When an O vacancy in a stack of monoclinic ZrO2(010) between TiN(001) electrodes with 5.5 more O per nm² (7.1 Å from the electrode's outer plane at interface 1, in the monoclinic ZrO2, at a site bonded to 4 Zr, 9.2×10¹³ per cm²) is calculated with r2SCAN (remark: one site in one model; includes a wider rearrangement of the stack; a lone defect's would differ; not checked against measurements), the defect formation energy at the electrode Fermi level, referenced to O2 molecules is 6.16 eV, the E_scav of this O onto an interior N site of the electrode, that N pushed towards or into the interface (negative = favourable) is 5.29 eV, the reaction energy for O scavenging from this site by an existing N vacancy in the electrode (negative = exothermic) is 1.30 eV and the relocation energy of oxygen from this site to the nearest interface (negative if favorable) is 4.23 eV.
We ran r2SCAN+rVV10 on the reaction Si-N + H2O → Si-OH + H-N of one molecule with one Si-N bond in amorphous hydrogenated silicon carbonitride (a-SiCN:H) containing 39 at.% hydrogen (Si36N22C28H54 model) (at one 1.72 Å bond picked as typical, with the attacked Si bonded to 3 N and 1 C, and the leaving N to 1 H and 2 Si at angles of 118° and 128° to the bond, at the transition state) (remark: the glass is a bond-switching model; other bonds change too; leaves out any barrier to the bond's final parting) and found that its Bader charge on the attacked Si atom is 3.02 e, its net Bader charge on the departing N is -1.84 e, its Bader charge of the oxygen from the molecule is -1.42 e and its Bader charge on the transferred H atom is 0.53 e.
We ran HSE06 on a pair made of a Mg substitutional on Si and an O vacancy defect in alpha-quartz O2Si (charge +1, spin 1/2, about C1 symmetry, nucleus: O with 2 Si at 1.60 to 1.63 Å, 2.51 Å from the atom with the most spin) (remark: HSE06, which gave the structure, may spread the hole too far) and found that its ¹⁷O A_iso is -3.17 MHz, its b(¹⁷O) in A∥ = a + 2b is -11.0 MHz, its ¹⁷O CQ is -5.11 MHz, its EFG asymmetry (Vxx − Vyy)/Vzz is 0.35, its site spin magnetisation (Voronoi-cell integration) is 0.058 electrons and its s-projected spin magnetization within the atom's PAW sphere is 0.001 electrons.
When a Ga atom (bonded to 4 O at 1.81 to 1.87 Å) (the higher in coupling of 2 such) in amorphous InGaZnO4 (pristine, quenched model 4) is calculated with LAK on r2SCAN geometries (remark: such values missed their lab check; a learned potential made the glass), the ⁷¹Ga quadrupolar coupling constant C_Q is 17.3 MHz.
When a freestanding [110]-oriented nanowire, 1.35 nm in diameter, of Al2Cu in I4/mcm (longitudinal transport at 300 K, one 84-atom Al56Cu28 unit per period, from projections onto atom-centered spheres) is calculated with r2SCAN (remark: the k-mesh may miscount a channel), the fraction of the ballistic conductance carried by undercoordinated atoms is 62.0 %.
We ran r2SCAN on an As substitutional on O in monoclinic HfO2 (O site type: 4 × Hf at mean 2.20 Å, spin polarization 1 μB at q = +4 and 0 μB at q = +3) (remark: it has rearranged away from the named sites; one charge is never the lowest (negative U); such values missed their lab check) and found that its PL band width W(0 K) for electron capture by the +4 state is 0.48 eV.
We ran r2SCAN+rVV10 on the reaction N-H* + N-AlCl2* → (N)2AlCl* + HCl (later ligand exchange; following N-H* + AlCl3 → N-AlCl2* + HCl; the grafted Al is bonded to one N and two NH2 of the surface) on AlN(10-10) passivated with NH2 on Al and H on N, one on each top-layer atom (surface supercell of 0.93 nm²) (remark: this method missed its lab check on barriers; may be largely strain; other bonds change too; the saddle may be that of another motion) and found that its reaction barrier is 1.95 eV, its reverse barrier from the adsorbed products is 0.37 eV and its overall energy barrier including desorption (largest rise from any state to a later one) is 3.19 eV.
We ran ωB97M-V/C-PCM//B3LYP-D4 on the Si-O hydrolysis step in acidic wet etching of SiO2 (modeled by the Si(OH)2F-OSi(OH)3 cluster) with aqueous H3O⁺ (explicit solvation by 3 further H2O, 1 mol dm⁻³ etchant, associative mechanism as an alternative to the lowest route found) (remark: this method missed its lab check; probably too high, as the hydronium must stay beside the bond) and found that its Gibbs free energy barrier at 25 °C (largest rise from the reactants or any preceding minimum) is 85.6 kJ mol⁻¹.
We ran PBE0-D3(BJ) on gaseous Sr(tfac)2 (tfac: trifluoroacetylacetonato) and found that its d_Sr-O (central atom-ligand bond) is 2.382 Å, its q(Sr) of the central atom, IAO is 1.85 e and its atoms-in-molecules (AIM) charge of the central Sr atom is 1.72 e.
When a Zn substitutional on Ba in tetragonal perovskite BaO3Ti is calculated with r2SCAN with HSE06 band edges (remark: the perfect host is probably unstable at 0 K; a further charge may be stable), the upper limit of the stable charge-state range is 1 e and the lowest stable charge state q is 0.00 e.
When an In atom (with a share of the trapped electrons; neighbours O at 2.11, 2.16, 2.20 and 2.42 Å; nearest metal In at 2.92 Å; 1.77 Å from the defect) at an O vacancy (charge 0; the missing O was bonded to 3 In and 1 Zn; nearest metals In at 1.7 Å, In at 1.8 Å, In at 2.7 Å, Zn at 2.7 Å and In at 3.6 Å) in amorphous InGaZnO_x (In/Ga/Zn molar ratio 5/1/3) is calculated with LAK on r2SCAN geometries (remark: such values missed their lab check, which had only other elements; a learned potential made the glass; the sign means little, as η is near 1), the ¹¹⁵In NQCC (C_Q) is -195 MHz and the electric-field-gradient (EFG) asymmetry η is 0.99.
We ran RPBE on a pseudomorphic Ta film on the bare TaC(100) surface (remark: the same calculation in r2SCAN+rVV10 missed its lab check on wetting) and found that its ΔE per atom for adding monolayer 1 from unstrained bulk metal (< 0 for wetting) is 0.79 eV, its ΔE per atom for adding monolayer 2 from unstrained bulk metal is 0.06 eV, its ΔE per atom for adding monolayer 3 from unstrained bulk metal is -0.16 eV, its energy per unit area to cover the bare substrate with one monolayer taken from the bulk metal is 1.27 J m⁻² and its per-atom atomization energy of the first adsorbed monolayer, to free atoms and the bare substrate is 6.69 eV.